When the (010) surface of CrAs2 (Cmc21) (5.7 Å film) is calculated with DFT (PBEsol) (remark: doubtful), the surface energy is 0.9 J/m2.
We ran HSE06 hybrid DFT on tetragonal Sr2CaPt4Ga3 (P-4m2) and found that its density of states within about 0.4 eV of the Fermi level is 0.404 states/eV per atom.
We ran r2SCAN meta-GGA on the (001) surface of AuSn3Sb (P21/c) (17.8 Å film) and found that its mean distance to the nearest neighbour is 2.787 Å, its distance between the film's outermost nuclei is 15.85 Å and its shortest distance between two atoms is 2.673 Å.
We ran HSE06+D3 on a two-dimensional (2D) nanosheet of monoclinic B7N4P3 (Cm) (N = 2 layers) and found that its mean distance to the nearest neighbour is 1.544 Å, its height between the outermost atoms is 3.917 Å and its mean spacing of the layers is 3.633 Å.
We ran HISS on a two-dimensional (2D) nanosheet of monoclinic Hf3SnSe8 (P2/m) (N = 2 layers) and found that its electron affinity is 5.8 eV.
We ran MACE-MPA-0 (machine-learned potential) on neutral Zn_Zr in cubic ZrCoZnIn (F-43m) (32-atom cell, chemical potentials of the pure elements) and found that its defect formation energy is 1.2 eV.
When hexagonal CaYPd4Al2 (P-6m2) is calculated with mBEEF, the density of states within about 0.2 eV of the Fermi level is 0.507 states/eV per atom.
We ran r2SCAN meta-GGA on Rh_Co in L12 CoPt3 (1 in every 8 substituted) (remark: doubtful) and found that its density of states within about 0.4 eV of the Fermi level is 0.867 states/eV per atom, its spin polarisation near the Fermi level is -14.43 %, its net spin moment of the cell is 19.82 μB and its largest spin moment on one atom is 2.304 μB.
When a neutral C interstitial in Mg3Y3IrAgCu (P3) (27-atom cell, from the pure elements) is calculated with DFT (PBEsol), the defect formation energy is 0.7 eV.
We ran DFT-LDA on tetragonal La2Sb(101) surface (P4/nmm) (4.1-Å-thick slab) and found that its density of states within about 0.2 eV of the Fermi level is 1.106 states/eV per atom.
When a (001)-oriented film of Au5Cu4 (thickness ≈ 7 Å, Li substituted for the outermost Au) is calculated with r2SCAN meta-GGA (remark: doubtful), the density of states within about 0.2 eV of the Fermi level is 0.282 states/eV per atom.
When the (010) surface of Zr2CoGa (P21/m) (7.5 Å film) is calculated with DFT (PBEsol), the calculated band gap is 0.0 eV.
We ran DFT (PBEsol) on Ag2SiSeTe2 (Cmc21) and found that its energy of formation is -0.1 eV/atom.
When the (100) surface of Sr2MgIn2 (P4/mbm) (7.9 Å film) is calculated with DFT (PBEsol), the surface energy is 0.7 J/m2.
When a neutral Al-on-Co antisite in CoAl3 (Cmcm) (24-atom cell) is calculated with WC, the density of states within about 0.4 eV of the Fermi level is 0.339 states/eV per atom.
When tetragonal YScAg4(110) surface (P4/mmm) (10.1-Å-thick slab) is calculated with DFT-LDA (remark: doubtful: it includes the strain energy of another functional's geometry), the surface energy is 1.3 J/m2.
We ran r2SCAN meta-GGA on Ga substituting for As in Hf4IrAs (P4/mcc) (1 in 4) and found that its substitution energy is 0.9 eV.
When tetragonal Cu8In(100) surface (I4/mmm) (7.8-Å-thick slab) is calculated with DFT (PBEsol) (remark: doubtful), the work function is 4.6 eV.
We ran PET-OMAD-S (machine-learned potential) on orthorhombic AgCuAu2Sn2 (Cmme) and found that its volume is 19 Å³/atom.
We ran r2SCAN meta-GGA on neutral V_Hf in tetragonal Hf4NbN5 (I4/m) (simulation box of 30 atoms) and found that its mean outward shift of the defect site's first shell of neighbours is 0.079 Å and its largest shift of a host atom is 0.155 Å.
We ran GLLB-SC on orthorhombic SrCdH4F8 (F222) and found that its mean electron mass is 0.88 m_e.
We ran HSE06 hybrid DFT on orthorhombic BaVS3(110) surface (C2221) (17.2-Å-thick slab) and found that its electron affinity is 2.9 eV.
When monoclinic Rb2LaBiSe4 (P2/m) is calculated with DFT-LDA, the calculated widest gap near the Fermi level is 1.581 eV and the calculated gap between filled and empty levels is 1.581 eV.
We ran HSE06 hybrid DFT on Ge_C in tetragonal RbCuC2 (P42/mmc) (1 in every 16 substituted) (remark: doubtful: it includes the strain energy of another functional's geometry) and found that its substitution energy is 2.5 eV.
When a neutral Pd-on-Mg antisite in MgPd2Ga (Fm-3m) (32-atom cell, from the pure elements) is calculated with BEEF-vdW, the defect formation energy is 0.8 eV.
We ran r2SCAN meta-GGA on a (010)-oriented film of Hf2CuGe (~8 Å thick, indexed on the ordered crystal's axes, outermost Cu replaced by Au) and found that its work function is 4.2 eV.
We ran SevenNet-l3i5 (machine-learned potential) on neutral V_Zn (site 1 of 4) in monoclinic ordered Cd0.2Zn0.8Se0.2Te0.8 (Cm) (30-atom cell, chemical potentials of the pure elements) and found that its defect formation energy is 1.9 eV.
We ran vdW-DF2 on monoclinic Mn2CoNi12 (C2/m) and found that its net moment is 1.0 μB/atom.
When Cd_Ge in cubic Hf4Co7Ge6 (Im-3m) (doped with 8.33% cadmium) is calculated with r2SCAN meta-GGA, the lattice constant a is 7.808 Å, the mean distance from the doped site to its 5 nearest neighbours is 2.612 Å and the change in volume per atom is 1.131 %.
When Sn_Pb in rhombohedral FrPbF3 (R3c) (1 in every 6 substituted) is calculated with PET-MAD-S 1.6+D3(BJ) (machine-learned potential) (remark: doubtful), the substitution energy is 0.5 eV.
When Sn substituting for Mn in MnNiF6 (R-3) (1 in 4) is calculated with HSE06 hybrid DFT (remark: doubtful: it includes the strain energy of another functional's geometry), the substitution energy is -0.9 eV.
When orthorhombic SbPS4 (C2221) is calculated with HSE06 hybrid DFT, the calculated smallest direct gap is 2.877 eV.